Calculated properties

Crystal & System & Theory & Remark & Rh 3d5/2 binding energy (referenced to the Fermi level, calibrated to one measured line) [eV] & Binding energy offset of the rhodium 3d5/2 photoemission peak from the substrate's own peak [eV] \\
\hline
bare Rh(111) & surface Rh atom (bonded to 9 Rh, and to Se of the adsorbate; 0.1 Å above the adsorbate-free surface's top heavy atom) beside intact adsorbed H2Se, coverage 1.01 per nm² & RPBE ΔSCF on r2SCAN+rVV10 geometries & its lab check passed, but had no case like this; at best metastable, as a reacted form is lower & 307.09 & -0.13 \\